Calculated properties

At the r2SCAN meta-GGA level, PtPdF6 [R-3, rhombohedral] (+1% axial strain in the [0001] direction) (remark: doubtful) shows a minimum first-shell distance around F of 1.971 Å. At the r2SCAN meta-GGA level, Cs3TeO4F [P-43m, cubic] (under biaxial strain of +3% in the (111) plane, other dimensions fixed) (remark: doubtful: two programs disagree under PBEsol) shows a minimum first-shell distance around F of 3.099 Å. According to HSE06 hybrid DFT, thorium nitride fluoride [R-3m, rhombohedral] ((0001) plane strained biaxially by +2.25%) (remark: doubtful: two programs disagree under PBEsol) has a minimum first-shell distance around F of 2.608 Å. At the r2SCAN meta-GGA level, NaIrF6 [R-3] (+3% uniaxial strain along [1-100], other dimensions held) (remark: doubtful: the cells may be in different spin or electronic states, so their differences needn't come from the stated change) shows a minimum first-shell distance around F of 1.880 Å and a distance from fluorine to the furthest atom in its first coordination sphere of 1.905 Å. At the HSE06 hybrid DFT level, Au2LiNaF8 [C2/m, monoclinic] shows a minimum first-shell distance around F of 1.909 Å and a distance from fluorine to the furthest atom in its first coordination sphere of 1.928 Å.